Relaxed structures from a DFT study of Pd on Y's site in YAl3N4 (Cm)

They can include metastable forms and reference structures, such as a clean host or a free molecule. Learned potentials proposed many of the starting structures, and made any amorphous part.

A periodic cell (Al27N36PdY8, charge -2, net moment 1 μB), relaxed in DD-RSH-CAM with forces of up to 0.17 eV/Å left:
72
Lattice="0 -9.8123 0 9.1326 0 5.0285 -8.6343 -4.9061 5.0669" pbc="T T T"
N 0.147 -4.924 1.247
N 0.216 -8.286 1.407
N 0.218 -1.56 1.407
Al 1.832 -4.921 2.044
Al 1.885 -8.266 2.093
Al 1.887 -1.579 2.092
Al -1.289 -8.262 2.421
Al -1.288 -4.924 2.418
Al -1.287 -1.584 2.421
N 4.725 -8.179 3.447
N -1.186 -6.567 3.413
N 4.727 -4.926 3.441
N -1.185 -3.28 3.412
N 4.726 -1.67 3.446
N -1.213 -9.829 3.515
N 1.294 -4.921 3.928
N -4.625 -9.826 3.979
N 1.326 -8.202 4.002
N -4.629 -6.556 3.985
N -4.629 -3.284 3.985
N 1.327 -1.639 4.001
Al -5.52 -11.468 4.48
Al 0.415 -9.828 4.501
Al -5.52 -8.187 4.479
Al 6.356 -8.204 4.454
Al 0.413 -6.57 4.452
Al -5.608 -4.922 4.522
Al 6.356 -4.922 4.463
Al 0.416 -3.272 4.451
Al 6.356 -1.638 4.456
Y -2.685 -6.566 5.025
Y 3.214 -4.918 5.04
Y -2.684 -3.283 5.026
Y -8.603 -11.621 5.082
Y -2.715 -9.831 5.085
Pd 8.689 -9.831 5.147
Y 3.247 -8.197 5.066
Y -8.602 -8.038 5.084
Y 3.249 -1.654 5.066
N -2.538 -4.925 6.339
N -2.559 -11.479 6.404
N 3.359 -9.83 6.404
N -2.56 -8.182 6.405
N 3.358 -6.549 6.381
N 3.36 -3.296 6.386
N -5.806 -11.465 6.525
N 0.105 -9.827 6.546
N -5.803 -8.192 6.525
N 6.009 -8.187 6.525
N 0.108 -6.562 6.5
N 6.03 -4.921 6.515
N 0.109 -3.284 6.5
N 6.01 -1.654 6.524
N -5.706 -4.922 6.586
Al 5.063 -9.827 7.139
Al 5.052 -6.55 7.141
Al -0.83 -4.923 7.141
Al 5.054 -3.293 7.143
Al -0.853 -11.474 7.153
Al -0.855 -8.183 7.155
Al -4.034 -11.474 7.52
Al 1.882 -9.831 7.526
Al -4.034 -8.189 7.522
Al 1.883 -6.516 7.538
Al -3.958 -4.924 7.531
Al 1.882 -3.332 7.539
N 2.011 -11.47 8.485
N 2.011 -8.191 8.485
N 2.007 -4.924 8.472
N -1.564 -4.921 8.877
N -1.408 -11.46 9.021
N -1.409 -8.194 9.024

A periodic cell (Al27N36PdY8, charge -3), relaxed in DD-RSH-CAM with forces of up to 0.14 eV/Å left:
72
Lattice="0 -9.8123 0 9.1326 0 5.0285 -8.6343 -4.9061 5.0669" pbc="T T T"
N 0.13 -4.913 1.231
N 0.161 -8.255 1.337
N 0.162 -1.568 1.335
Al 1.817 -8.264 2.043
Al 1.811 -4.913 2.024
Al 1.818 -1.564 2.041
Al -1.284 -8.236 2.402
Al -1.3 -4.915 2.397
Al -1.282 -1.592 2.402
N -1.202 -6.545 3.404
N 4.696 -4.918 3.441
N -1.199 -3.281 3.405
N -1.228 -9.82 3.49
N 4.683 -8.142 3.46
N 4.683 -1.693 3.46
N 1.302 -4.913 3.92
N -4.634 -9.817 3.965
N 6.905 -9.818 3.974
N 1.294 -8.203 3.956
N -4.574 -6.561 4.012
N -4.574 -3.262 4.011
N 1.29 -1.625 3.958
Al 0.401 -6.561 4.428
Al 0.401 -3.265 4.43
Al -5.51 -11.463 4.486
Al 0.395 -9.819 4.468
Al -5.51 -8.174 4.486
Al 6.306 -8.179 4.508
Al 6.334 -4.914 4.454
Al 6.307 -1.647 4.506
Al -5.516 -4.913 4.564
Y 3.193 -11.456 5.052
Y -2.731 -9.826 5.061
Y 3.194 -8.181 5.052
Y -2.634 -6.543 5.07
Y 3.213 -4.916 5.063
Y -2.634 -3.293 5.069
N -2.575 -11.455 6.404
N 3.365 -9.82 6.379
N -2.577 -8.196 6.403
N 0.095 -6.591 6.441
N 3.361 -6.556 6.39
N -2.518 -4.918 6.413
N 3.361 -3.271 6.388
N 0.1 -3.241 6.447
N -5.818 -11.454 6.508
N 0.101 -9.82 6.537
N -5.818 -8.185 6.509
N 6.01 -8.172 6.545
N 6.013 -4.912 6.507
N 6.011 -1.654 6.542
N -5.711 -4.914 6.585
Al -0.865 -11.46 7.147
Al 5.066 -9.819 7.124
Al -0.867 -8.184 7.146
Al 5.056 -6.549 7.159
Al 5.056 -3.276 7.158
Al -0.816 -4.915 7.287
Al -4.063 -11.459 7.514
Al 1.902 -9.822 7.523
Al -4.062 -8.19 7.514
Al 1.855 -6.514 7.544
Al 1.858 -3.317 7.545
Al -3.95 -4.918 7.583
N 2.198 -4.915 8.435
N 2.039 -11.456 8.469
N 2.038 -8.188 8.47
N -1.443 -11.45 9.015
N -1.445 -8.19 9.015
Pd 0.358 -4.925 9.394
Y 0.518 -11.611 10.068
Y 0.515 -8.026 10.067

A periodic cell (Al27N36PdY8, charge +1, net moment 2 μB), relaxed in DD-RSH-CAM with forces of up to 0.10 eV/Å left:
72
Lattice="0 -9.8123 0 9.1326 0 5.0285 -8.6343 -4.9061 5.0669" pbc="T T T"
Pd -0.005 -9.813 0.007
Y 0.021 -6.625 0.014
Y 0.022 -3.187 0.013
N 0.145 -8.409 1.313
N 0.148 -4.906 1.259
N 0.147 -1.403 1.313
Al 1.903 -8.248 2.079
Al 1.843 -4.904 2.056
Al 1.903 -1.561 2.079
Al -1.384 -11.378 2.439
Al -1.386 -8.249 2.437
Al -1.327 -4.907 2.39
N -1.179 -6.573 3.353
N 4.719 -4.907 3.424
N -1.179 -3.241 3.354
N -1.25 -9.813 3.485
N 4.744 -8.188 3.456
N 4.743 -1.625 3.456
N 1.304 -8.188 3.922
N 1.292 -4.903 3.92
N 1.303 -1.619 3.921
N -4.655 -9.809 3.97
N -4.631 -6.527 3.989
N -4.633 -3.281 3.988
Al 0.42 -6.549 4.415
Al 0.419 -3.259 4.415
Al -5.532 -11.453 4.473
Al 0.39 -9.81 4.467
Al -5.533 -8.166 4.473
Al 6.346 -8.159 4.478
Al -5.533 -4.905 4.536
Al 6.341 -4.903 4.451
Al 6.345 -1.647 4.477
Y 3.222 -8.168 5.05
Y -2.662 -6.532 5.027
Y 3.211 -4.907 5.035
Y -2.665 -3.278 5.026
Y 3.22 -1.647 5.049
Y -2.744 -9.816 5.086
N -2.57 -11.475 6.39
N 3.328 -9.814 6.378
N -2.572 -8.151 6.39
N 3.326 -6.524 6.407
N -2.52 -4.905 6.398
N 3.326 -3.29 6.408
N -5.852 -11.474 6.52
N 0.093 -9.81 6.506
N 6.005 -8.181 6.502
N -5.852 -8.147 6.521
N 0.109 -6.548 6.486
N 6.012 -4.904 6.496
N 0.111 -3.261 6.487
N 6.007 -1.628 6.5
N -5.732 -4.904 6.557
Al -0.864 -11.445 7.137
Al 5.024 -9.812 7.13
Al -0.865 -8.176 7.136
Al 5.04 -6.525 7.139
Al -0.804 -4.904 7.114
Al 5.04 -3.284 7.139
Al -4.03 -11.466 7.518
Al 1.858 -9.814 7.502
Al -4.031 -8.161 7.519
Al 1.837 -6.562 7.498
Al -3.991 -4.907 7.519
Al 1.838 -3.253 7.499
N 1.975 -11.448 8.492
N 1.974 -8.18 8.49
N 1.927 -4.909 8.554
N -1.395 -11.444 9.021
N -1.395 -8.172 9.021
N -1.357 -4.901 9.005

A periodic cell (Al27N36PdY8, charge +3, net moment 2 μB), relaxed in DD-RSH-CAM with forces of up to 0.34 eV/Å left:
72
Lattice="0 -9.8123 0 9.1326 0 5.0285 -8.6343 -4.9061 5.0669" pbc="T T T"
Y 0.035 -6.628 0.116
Y 0.023 -2.92 0.121
N 0.142 -4.795 1.214
N 0.216 -8.419 1.501
Al 1.831 -4.89 2.039
Al 1.997 -8.237 2.077
Al -1.335 -4.869 2.358
Al 2.569 -1.618 2.362
Al -1.719 -11.349 2.518
Al -1.391 -8.181 2.524
N -1.156 -3.139 3.251
N -1.205 -6.502 3.388
N 4.515 -1.661 3.383
N -1.264 -9.841 3.476
N 4.699 -8.163 3.474
N 4.743 -4.937 3.475
N 1.257 -8.196 3.891
N 1.28 -4.891 3.898
N 1.403 -1.611 3.874
N -4.643 -9.821 4.013
N -4.649 -6.555 4.005
N 7.263 -6.559 4
N -4.589 -3.302 4.039
N 7.249 -3.258 4.014
Al 0.461 -3.228 4.328
Al 0.407 -9.848 4.443
Al 0.4 -6.523 4.413
Al 6.246 -1.691 4.415
Al -5.521 -11.47 4.506
Al -5.546 -8.197 4.507
Al 6.301 -8.144 4.461
Al 6.37 -4.92 4.501
Al -5.408 -4.921 4.629
Y 3.166 -8.205 5.044
Y 3.191 -4.949 5.046
Y -2.588 -3.282 5.036
Y -2.727 -9.823 5.141
Y -2.687 -6.577 5.054
Y 3.235 -11.495 5.239
Pd 8.392 -9.703 5.375
N -2.57 -11.5 6.42
N -2.523 -8.172 6.446
N 3.32 -6.581 6.418
N -2.514 -4.927 6.363
N -5.846 -11.46 6.526
N 0.096 -9.844 6.514
N 3.274 -9.783 6.451
N -5.778 -8.185 6.531
N 6.027 -8.203 6.53
N 0.141 -6.564 6.517
N 5.995 -4.92 6.527
N 3.264 -3.396 6.501
N 0.09 -3.284 6.514
N 5.842 -1.647 6.485
N -5.636 -4.889 6.572
Al -0.831 -4.948 7.128
Al -0.865 -11.464 7.183
Al 4.96 -9.761 7.185
Al -0.826 -8.202 7.184
Al 5.032 -6.539 7.158
Al 4.979 -3.37 7.194
Al 1.762 -13.052 7.53
Al -4.038 -11.459 7.533
Al -3.98 -8.267 7.537
Al 1.84 -6.697 7.479
Al -3.907 -4.845 7.537
Al 1.803 -9.839 7.58
N 1.957 -11.487 8.552
N 1.912 -8.225 8.581
N 1.947 -4.928 8.661
N -1.562 -4.981 8.94
N 1.238 -5.614 9.504

A periodic cell (Al27N36PdY8, charge +3), relaxed in DD-RSH-CAM with forces of up to 0.27 eV/Å left:
72
Lattice="0 -9.8123 0 9.1326 0 5.0285 -8.6343 -4.9061 5.0669" pbc="T T T"
Y 0.024 -6.576 0.073
Y 0.022 -2.926 0.156
N 0.142 -4.766 1.241
N 0.157 -8.342 1.384
Al 1.83 -4.899 2.05
Al 1.865 -8.246 2.097
Al -1.336 -4.881 2.366
Al 2.575 -1.62 2.383
Al -1.722 -11.342 2.524
Al -1.337 -8.194 2.477
N -1.156 -3.136 3.246
N -1.184 -6.511 3.384
N 4.506 -1.668 3.379
N -1.241 -9.842 3.466
N 4.731 -8.162 3.46
N 4.731 -4.942 3.479
N 1.279 -4.887 3.911
N 1.411 -1.612 3.893
N -4.644 -9.823 4.023
N 1.288 -8.189 3.963
N -4.635 -6.562 4.027
N 7.236 -6.556 3.99
N 7.245 -3.264 4.036
N -4.605 -3.319 4.051
Al 0.464 -3.223 4.304
Al 0.417 -6.539 4.406
Al 6.244 -1.694 4.433
Al -5.529 -11.472 4.533
Al 0.423 -9.829 4.456
Al -5.542 -8.202 4.529
Al 6.304 -8.141 4.478
Al 6.357 -4.926 4.504
Al -5.307 -4.939 4.71
Y 3.213 -8.211 5.029
Y -2.651 -6.608 5.043
Y 3.185 -4.955 5.049
Y -2.579 -3.275 5.025
Y -2.715 -9.82 5.125
Y 3.249 -11.48 5.243
Pd 8.506 -9.724 5.23
N -2.544 -4.935 6.332
N -2.587 -11.496 6.403
N 3.32 -6.586 6.426
N -5.865 -11.463 6.539
N 0.087 -9.849 6.532
N 3.269 -9.772 6.456
N -5.786 -8.184 6.538
N -2.528 -8.187 6.457
N 6.009 -8.197 6.537
N 0.119 -6.568 6.546
N 5.987 -4.924 6.536
N 3.262 -3.391 6.492
N 0.07 -3.287 6.538
N 5.837 -1.648 6.498
N -5.662 -4.887 6.597
Al -0.867 -4.946 7.123
Al -0.894 -11.456 7.188
Al 4.956 -9.749 7.189
Al -0.844 -8.22 7.21
Al 5.037 -6.553 7.165
Al 4.973 -3.378 7.198
Al 1.825 -6.796 7.411
Al -3.91 -14.655 7.544
Al 1.755 -12.997 7.49
Al -4.058 -11.467 7.523
Al -3.99 -8.277 7.536
Al 1.801 -9.841 7.576
N 1.982 -11.481 8.534
N 1.905 -8.229 8.599
N 1.951 -4.94 8.622
N -1.605 -4.984 8.933
N 1.343 -5.517 9.508

A periodic cell (Al27N36PdY8, net moment 1 μB), relaxed in DD-RSH-CAM with forces of up to 0.18 eV/Å left:
72
Lattice="0 -9.8123 0 9.1326 0 5.0285 -8.6343 -4.9061 5.0669" pbc="T T T"
Y 0.018 -6.656 0.026
Y 0.02 -3.139 0.019
N 0.136 -4.898 1.244
N 0.118 -8.393 1.368
N 0.127 -1.405 1.36
Al 1.857 -8.257 2.09
Al 1.826 -4.904 2.05
Al 1.859 -1.553 2.088
Al -1.37 -11.37 2.446
Al -1.377 -8.258 2.45
Al -1.323 -4.906 2.395
N -1.187 -6.566 3.366
N 4.718 -4.908 3.423
N -1.187 -3.248 3.368
N 4.749 -1.622 3.45
N -1.266 -9.816 3.524
N 4.752 -8.197 3.45
N 1.285 -4.906 3.92
N -4.667 -9.816 3.975
N 1.303 -8.193 3.953
N -4.635 -6.537 3.976
N -4.638 -3.281 3.975
N 1.301 -1.621 3.953
Al 0.41 -6.554 4.428
Al 0.409 -3.26 4.429
Al -5.546 -11.463 4.47
Al 0.384 -9.813 4.49
Al -5.542 -8.168 4.468
Al 6.369 -8.193 4.468
Al -5.56 -4.911 4.488
Al 6.346 -4.906 4.452
Al 6.367 -1.621 4.466
Y 3.232 -8.192 5.042
Y -2.672 -6.539 5.024
Pd -8.534 -4.903 5.033
Y 3.209 -4.915 5.029
Y -2.674 -3.283 5.023
Y 3.231 -1.636 5.043
Y -2.765 -9.815 5.102
N -2.575 -11.481 6.397
N 3.329 -9.821 6.39
N -2.574 -8.151 6.397
N 3.342 -6.547 6.379
N -2.531 -4.91 6.381
N 3.338 -3.283 6.382
N -5.86 -11.475 6.525
N 0.087 -9.816 6.522
N 6.005 -8.191 6.51
N -5.858 -8.147 6.525
N 0.099 -6.556 6.474
N 6.013 -4.907 6.494
N 0.101 -3.265 6.479
N 6.007 -1.625 6.505
N -5.752 -4.905 6.552
Al -0.866 -11.453 7.142
Al 5.028 -9.817 7.136
Al -0.865 -8.176 7.141
Al 5.045 -6.54 7.127
Al -0.817 -4.909 7.137
Al 5.043 -3.281 7.126
Al -4.035 -11.475 7.523
Al 1.855 -9.82 7.511
Al -4.037 -8.157 7.521
Al 1.843 -6.553 7.478
Al -3.999 -4.91 7.507
Al 1.841 -3.277 7.481
N 1.948 -4.922 8.447
N 1.969 -11.464 8.486
N 1.974 -8.178 8.483
N -1.398 -11.451 9.023
N -1.399 -8.172 9.022
N -1.344 -4.906 8.994

A periodic cell (Al27N36PdY8, charge +1, net moment 4 μB), relaxed in HSE06:
72
Lattice="0 -9.8123 0 9.1326 0 5.0285 -8.6343 -4.9061 5.0669" pbc="T T T"
N 0.144 -8.367 1.347
N 0.134 -4.92 1.261
N 0.144 -1.474 1.32
Al 1.918 -8.223 2.085
Al 1.832 -4.906 2.057
Al 1.893 -1.589 2.076
Al -1.403 -8.205 2.433
Al -1.337 -4.906 2.401
Al -1.381 -1.601 2.418
N -1.205 -9.808 3.422
N -1.203 -6.56 3.385
N 4.714 -4.909 3.428
N -1.2 -3.248 3.38
N 4.731 -8.179 3.451
N 4.736 -1.635 3.45
N 1.31 -8.179 3.926
N 1.282 -4.904 3.924
N 1.308 -1.628 3.93
N -4.628 -9.809 3.974
N -4.64 -6.523 3.993
N -4.638 -3.28 3.992
Al 0.409 -6.546 4.431
Al 0.409 -3.261 4.428
Al -5.521 -11.446 4.481
Al 0.417 -9.811 4.457
Al -5.523 -8.173 4.482
Al 6.342 -8.155 4.473
Al -5.544 -4.903 4.543
Al 6.339 -4.905 4.456
Al 6.344 -1.656 4.477
Y -2.684 -6.529 5.047
Y 3.204 -4.905 5.035
Y -2.678 -3.283 5.041
Y -8.609 -11.552 5.073
Y -2.692 -9.816 5.053
Y 3.224 -8.158 5.059
Y -8.611 -8.096 5.066
Y 3.225 -1.647 5.053
N -2.571 -11.461 6.385
N 3.334 -9.81 6.38
N -2.571 -8.171 6.382
N 3.323 -6.515 6.412
N -2.52 -4.904 6.421
N 3.325 -3.29 6.412
N -5.848 -11.465 6.514
N 0.093 -9.811 6.491
N -5.845 -8.162 6.518
N 6 -8.168 6.496
N 0.108 -6.545 6.496
N 6.009 -4.903 6.496
N 0.11 -3.265 6.497
N 6.002 -1.635 6.496
N -5.75 -4.906 6.558
Al -0.861 -11.448 7.135
Al 5.034 -9.81 7.128
Al -0.862 -8.176 7.136
Al 5.037 -6.516 7.144
Al -0.802 -4.904 7.132
Al 5.04 -3.286 7.142
Al -4.037 -11.454 7.512
Al 1.854 -9.81 7.497
Al -4.038 -8.173 7.511
Al 1.839 -6.556 7.515
Al -4.003 -4.909 7.529
Al 1.839 -3.257 7.509
N 1.983 -11.438 8.489
N 1.987 -8.185 8.487
N 1.931 -4.904 8.553
N -1.394 -11.442 9.017
N -1.4 -8.179 9.014
N -1.381 -4.903 9.035
Pd 0.451 -4.897 10.047

A periodic cell (Al27N36PdY8, charge +1, net moment 2 μB), relaxed in HSE06 with forces of up to 0.21 eV/Å left:
72
Lattice="0 -9.8123 0 9.1326 0 5.0285 -8.6343 -4.9061 5.0669" pbc="T T T"
Y 0.019 -6.632 0.022
Y 0.022 -3.182 0.019
N 0.144 -8.411 1.33
N 0.147 -4.907 1.257
N 0.149 -1.405 1.327
Al 1.91 -8.247 2.083
Al 1.844 -4.904 2.055
Al 1.909 -1.563 2.083
Al -1.39 -11.381 2.441
Al -1.396 -8.243 2.443
Al -1.333 -4.904 2.387
N -1.183 -6.567 3.352
N 4.718 -4.906 3.422
N -1.183 -3.243 3.355
N -1.246 -9.812 3.482
N 4.736 -8.187 3.455
N 4.735 -1.625 3.456
N 1.303 -8.185 3.924
N 1.292 -4.905 3.92
N 1.301 -1.625 3.923
N -4.652 -9.809 3.972
N -4.632 -6.529 3.989
N -4.635 -3.278 3.989
Al 0.415 -6.547 4.418
Al 0.415 -3.263 4.419
Al -5.534 -11.451 4.478
Al 0.395 -9.811 4.469
Al -5.534 -8.168 4.477
Al 6.341 -8.163 4.478
Al -5.537 -4.905 4.536
Al 6.345 -4.905 4.454
Al 6.341 -1.646 4.479
Pd 9.108 -9.814 5.021
Y -2.662 -6.535 5.026
Y 3.212 -4.904 5.036
Y -2.665 -3.278 5.025
Y -2.741 -9.812 5.089
Y 3.221 -8.175 5.053
Y 3.218 -1.643 5.052
N -2.567 -11.477 6.392
N 3.325 -9.815 6.387
N -2.568 -8.149 6.393
N 3.323 -6.526 6.408
N -2.519 -4.906 6.397
N 3.325 -3.288 6.41
N -5.851 -11.473 6.519
N 0.093 -9.811 6.502
N 6.004 -8.18 6.496
N -5.85 -8.148 6.518
N 0.108 -6.548 6.482
N 6.01 -4.905 6.492
N 0.109 -3.263 6.483
N 6.006 -1.629 6.496
N -5.73 -4.905 6.551
Al -0.858 -11.447 7.141
Al 5.027 -9.812 7.132
Al -0.859 -8.176 7.14
Al 5.041 -6.523 7.139
Al -0.801 -4.905 7.117
Al 5.042 -3.285 7.14
Al -4.034 -11.465 7.516
Al 1.848 -9.814 7.51
Al -4.036 -8.159 7.516
Al 1.832 -6.56 7.501
Al -3.994 -4.907 7.519
Al 1.832 -3.254 7.502
N 1.968 -11.449 8.496
N 1.969 -8.178 8.495
N 1.92 -4.908 8.552
N -1.395 -11.449 9.024
N -1.396 -8.171 9.024
N -1.357 -4.902 9.007

A periodic cell (Al27N36PdY8, charge +3), relaxed in r2SCAN with forces of up to 0.98 eV/Å left:
72
Lattice="0 -9.8123 0 9.1326 0 5.0285 -8.6343 -4.9061 5.0669" pbc="T T T"
Y 0.027 -6.603 0.069
Y 0.03 -2.929 0.172
N 0.149 -4.793 1.241
N 0.142 -8.361 1.4
Al 1.833 -4.904 2.048
Al 1.872 -8.246 2.099
Al -1.337 -4.877 2.358
Al 2.568 -1.612 2.387
Al -1.685 -11.31 2.473
Al -1.362 -8.184 2.489
N -1.136 -3.122 3.209
N -1.185 -6.5 3.38
N 4.506 -1.658 3.375
N -1.247 -9.824 3.476
N 4.733 -8.166 3.466
N 4.733 -4.945 3.46
N 1.276 -4.884 3.908
N 1.4 -1.594 3.891
N 7.046 -0.06 3.882
N -4.657 -9.823 4.022
N 1.276 -8.18 3.957
N -4.638 -6.559 4.023
N 7.235 -6.552 3.987
N -4.602 -3.316 4.043
N 7.243 -3.261 4.036
Al 0.471 -3.215 4.307
Al 0.414 -6.529 4.421
Al 6.245 -1.692 4.446
Al -5.524 -11.477 4.532
Al 0.413 -9.82 4.47
Al -5.547 -8.201 4.526
Al 6.305 -8.136 4.495
Al 6.353 -4.92 4.505
Al -5.321 -4.933 4.699
Y 3.204 -8.206 5.032
Y -2.652 -6.601 5.049
Y 3.192 -4.96 5.044
Y -2.565 -3.283 5.004
Y -2.722 -9.82 5.133
Y 3.246 -11.486 5.246
Pd 8.513 -9.766 5.273
N -2.587 -11.515 6.403
N 3.32 -6.585 6.439
N -2.535 -4.926 6.35
N -5.866 -11.469 6.537
N 0.08 -9.847 6.534
N 3.265 -9.775 6.464
N -5.797 -8.182 6.535
N -2.529 -8.181 6.469
N 6.006 -8.194 6.538
N 0.122 -6.56 6.537
N 5.992 -4.923 6.529
N 3.271 -3.401 6.499
N 0.076 -3.287 6.517
N 5.825 -1.639 6.484
N -5.676 -4.877 6.591
Al -0.851 -4.938 7.122
Al -0.889 -11.46 7.184
Al 4.957 -9.754 7.191
Al -0.838 -8.21 7.216
Al 5.042 -6.55 7.165
Al 4.988 -3.366 7.188
Al 1.82 -6.769 7.434
Al -3.923 -14.65 7.539
Al 1.759 -13.025 7.493
Al -4.066 -11.478 7.519
Al -4.008 -8.271 7.531
Al 1.789 -9.844 7.574
N 1.984 -11.495 8.528
N 1.902 -8.234 8.594
N 1.957 -4.968 8.606
N 1.368 -5.582 9.522

A periodic cell (Al27N36PdY8, charge +1, net moment 2 μB), relaxed in DD-RSH-CAM:
72
Lattice="0 -9.8123 0 9.1326 0 5.0285 -8.6343 -4.9061 5.0669" pbc="T T T"
Y 0.001 -3.197 0.017
N 0.129 -8.262 1.309
N 0.139 -4.957 1.252
N 0.147 -1.499 1.321
Al 1.853 -8.234 2.071
Al 1.833 -4.909 2.057
Al 1.865 -1.579 2.071
Al -1.35 -11.39 2.427
Al -1.36 -8.206 2.428
Al -1.326 -4.928 2.401
N -1.2 -6.555 3.407
N 4.724 -4.92 3.429
N -1.185 -3.26 3.366
N -1.231 -9.801 3.46
N 4.751 -8.178 3.452
N 4.717 -1.632 3.464
N 1.308 -8.181 3.938
N 1.303 -4.909 3.929
N 1.303 -1.625 3.943
N -4.636 -9.812 3.984
N -4.655 -6.529 3.984
N -4.62 -3.28 4.005
Al 0.395 -9.807 4.444
Al 0.407 -6.547 4.44
Al 0.414 -3.266 4.403
Al -5.431 -11.453 4.542
Al -5.534 -8.17 4.491
Al 6.363 -8.168 4.481
Al -5.555 -4.907 4.544
Al 6.349 -4.912 4.457
Al 6.335 -1.64 4.479
Y -8.521 -11.54 5.016
Y 3.236 -8.159 5.035
Y -2.7 -6.538 5.036
Y 3.226 -4.892 5.033
Y -2.648 -3.294 5.037
Y 3.215 -11.449 5.063
Y -2.704 -9.8 5.073
N -2.569 -11.468 6.381
N 3.329 -9.798 6.393
N -2.58 -8.156 6.398
N 3.316 -6.516 6.394
N -2.545 -4.917 6.406
N 3.316 -3.276 6.44
N -5.84 -11.466 6.5
N 0.085 -9.805 6.515
N -5.848 -8.166 6.526
N 5.995 -8.173 6.506
N 0.101 -6.546 6.513
N 5.998 -4.901 6.501
N 0.091 -3.28 6.503
N 5.995 -1.629 6.511
N -5.764 -4.901 6.562
Al -0.878 -11.451 7.137
Al 5.044 -9.806 7.14
Al 5.03 -6.527 7.139
Al -0.884 -8.16 7.15
Al -0.846 -4.925 7.152
Al 5.055 -3.275 7.156
Al 1.828 -9.72 7.442
Al -4.023 -11.465 7.517
Al -4.043 -8.169 7.52
Al 1.84 -6.546 7.514
Al -4.016 -4.906 7.523
Al 1.796 -3.367 7.462
N 2.087 -11.449 8.364
N 1.978 -8.179 8.498
N 1.934 -4.912 8.552
N -1.358 -11.447 9.027
N -1.42 -8.174 9.023
N -1.395 -4.91 9.023
Pd 0.45 -4.898 10.048
